DFT results

At the DD-PBE0 + transition-state theory with r2SCAN prefactors level, V_O in a-In-Ga-Zn-O (In:Ga:Zn = 1:1:2) (structure 1, 162 atoms per cell) (remark: a learned potential made the glass; not checked against measurements; corrected for the glass's own relaxation) shows a trap-limited defect diffusivity at 100 °C as log10(D in cm²/s), E$_{F}$ at the CBM, trapping in charge state 0 of -31.0, a trap-limited defect diffusivity at 200 °C as log10(D in cm²/s), E$_{F}$ at the CBM, trapping in charge state 0 of -24.4, a trap-limited defect diffusivity at 300 °C as log10(D in cm²/s), E$_{F}$ at the CBM, trapping in charge state 0 of -20.1 and a trap-limited defect diffusivity at 400 °C as log10(D in cm²/s), E$_{F}$ at the CBM, trapping in charge state 0 of -17.1.
At the HSE06 (relaxed in HSE06) + transition-state theory with r2SCAN prefactors level, V_O in a-In-Ga-Zn-O (In:Ga:Zn = 3:2:1) (structure 6, 174 atoms per cell) (remark: a learned potential made the glass; not checked against measurements) shows a trap-limited defect diffusivity at 100 °C as log10(D in cm²/s), E$_{F}$ at the CBM, trapping in charge state 0 of -19.2, a trap-limited defect diffusivity at 200 °C as log10(D in cm²/s), E$_{F}$ at the CBM, trapping in charge state 0 of -15.0, a trap-limited defect diffusivity at 300 °C as log10(D in cm²/s), E$_{F}$ at the CBM, trapping in charge state 0 of -12.2 and a trap-limited defect diffusivity at 400 °C as log10(D in cm²/s), E$_{F}$ at the CBM, trapping in charge state 0 of -10.3.
According to DD-PBE0 + transition-state theory with r2SCAN prefactors, an O vacancy in amorphous In-Ga-Zn oxide (In:Ga:Zn = 2:1:1) (171-atom sample no. 2) (remark: a learned potential made the glass; not checked against measurements; corrected for the glass's own relaxation) has a log10(D [cm²/s]) (q = +2, T = 100 °C) of -15.7, a log10(D [cm²/s]) (q = +2, T = 200 °C) of -12.8, a log10(D [cm²/s]) (q = +2, T = 300 °C) of -11.0 and a log10(D [cm²/s]) (q = +2, T = 400 °C) of -9.7.
At the HSE06 + transition-state theory with r2SCAN prefactors level, H_i in a-In-Ga-Zn-O (In:Ga:Zn = 2:3:1) (structure 5, 174 atoms per cell) (remark: a learned potential made the glass; the activation energy is too high, to judge by measurements) shows a log10(D [cm²/s]) (q = +1, T = 100 °C) of -22.3, a log10(D [cm²/s]) (q = +1, T = 200 °C) of -17.8, a log10(D [cm²/s]) (q = +1, T = 300 °C) of -14.9 and a log10(D [cm²/s]) (q = +1, T = 400 °C) of -12.9.
At the HSE06 (relaxed in HSE06) + transition-state theory with r2SCAN prefactors level, V_O in a-In-Ga-Zn-O (In:Ga:Zn = 1:3:2) (structure 1, 168 atoms per cell) (remark: a learned potential made the glass; not checked against measurements; corrected for the glass's own relaxation) shows a log10(D [cm²/s]) (q = +2, T = 100 °C) of -23.8, a log10(D [cm²/s]) (q = +2, T = 200 °C) of -19.1, a log10(D [cm²/s]) (q = +2, T = 300 °C) of -16.0 and a log10(D [cm²/s]) (q = +2, T = 400 °C) of -13.9.
According to HSE06 (relaxed in HSE06) + transition-state theory with r2SCAN prefactors, O-site vacancy in an amorphous InGaZnO$_{4}$ model cooled at 270 K/ps (structure 1, 168 atoms per cell) (remark: a learned potential made the glass; not checked against measurements; the highest saddle's energy is only estimated; corrected for the glass's own relaxation) has a trap-limited defect diffusivity at 100 °C as log10(D in cm²/s), E$_{F}$ at the CBM, trapping in charge state 0 of -21.9, a trap-limited defect diffusivity at 200 °C as log10(D in cm²/s), E$_{F}$ at the CBM, trapping in charge state 0 of -17.3, a trap-limited defect diffusivity at 300 °C as log10(D in cm²/s), E$_{F}$ at the CBM, trapping in charge state 0 of -14.3 and a trap-limited defect diffusivity at 400 °C as log10(D in cm²/s), E$_{F}$ at the CBM, trapping in charge state 0 of -12.3.
At the HSE06 + transition-state theory with r2SCAN prefactors level, oxygen vacancy in amorphous mixed In–Zn oxide, metal ratio In:Zn = 1:1 (structure 1, 162 atoms per cell) (remark: a learned potential made the glass; not checked against measurements; corrected for the glass's own relaxation) shows a log10(D [cm²/s]) (q = +2, T = 100 °C) of -16.3, a log10(D [cm²/s]) (q = +2, T = 200 °C) of -13.2, a log10(D [cm²/s]) (q = +2, T = 300 °C) of -11.2 and a log10(D [cm²/s]) (q = +2, T = 400 °C) of -9.8.
According to HISS + transition-state theory with r2SCAN prefactors, interstitial H in amorphous In2O3 (mean over samples) (remark: a learned potential made the glass; the activation energy is too high, to judge by measurements) has a trap-limited defect diffusivity at 100 °C as log10(D in cm²/s), E$_{F}$ at the CBM, trapping in charge state -1 of -19.1, a trap-limited defect diffusivity at 200 °C as log10(D in cm²/s), E$_{F}$ at the CBM, trapping in charge state -1 of -15.3, a trap-limited defect diffusivity at 300 °C as log10(D in cm²/s), E$_{F}$ at the CBM, trapping in charge state -1 of -12.9 and a trap-limited defect diffusivity at 400 °C as log10(D in cm²/s), E$_{F}$ at the CBM, trapping in charge state -1 of -11.2.
At the r2SCAN + transition-state theory level, H_i in a-In-Ga-Zn-O (In:Ga:Zn = 4:1:1) (averaged across samples) (remark: a learned potential made the glass; the activation energy is too high, to judge by measurements) shows a log10(D [cm²/s]) (q = +1, T = 100 °C) of -18.6, a log10(D [cm²/s]) (q = +1, T = 200 °C) of -15.0, a log10(D [cm²/s]) (q = +1, T = 300 °C) of -12.7 and a log10(D [cm²/s]) (q = +1, T = 400 °C) of -11.0.
At the HSE06 (relaxed in HSE06) + transition-state theory with r2SCAN prefactors level, H_i in a-In-Ga-Zn-O (In:Ga:Zn = 2:1:2) (structure 3, 161 atoms per cell) (remark: a learned potential made the glass; the activation energy is too high, to judge by measurements) shows a log10(D [cm²/s]) (q = +1, T = 100 °C) of -15.4, a log10(D [cm²/s]) (q = +1, T = 200 °C) of -12.6, a log10(D [cm²/s]) (q = +1, T = 300 °C) of -10.8 and a log10(D [cm²/s]) (q = +1, T = 400 °C) of -9.6.
According to r2SCAN + transition-state theory, an O vacancy in amorphous In-Ga-Zn oxide (In:Ga:Zn = 1:3:6) (154-atom sample no. 2) (remark: a learned potential made the glass; not checked against measurements; corrected for the glass's own relaxation) has a log10(D [cm²/s]) (q = +2, T = 100 °C) of -23.8, a log10(D [cm²/s]) (q = +2, T = 200 °C) of -18.9, a log10(D [cm²/s]) (q = +2, T = 300 °C) of -15.8 and a log10(D [cm²/s]) (q = +2, T = 400 °C) of -13.6.
At the HSE06 (relaxed in HSE06) + transition-state theory with r2SCAN prefactors level, an O vacancy in amorphous In-Ga oxide (In:Ga = 2:1) (mean over samples) (remark: a learned potential made the glass; not checked against measurements) shows a trap-limited defect diffusivity at 100 °C as log10(D in cm²/s), E$_{F}$ at the CBM, trapping in charge state 0 of -18.7, a trap-limited defect diffusivity at 200 °C as log10(D in cm²/s), E$_{F}$ at the CBM, trapping in charge state 0 of -15.0, a trap-limited defect diffusivity at 300 °C as log10(D in cm²/s), E$_{F}$ at the CBM, trapping in charge state 0 of -12.5 and a trap-limited defect diffusivity at 400 °C as log10(D in cm²/s), E$_{F}$ at the CBM, trapping in charge state 0 of -10.8.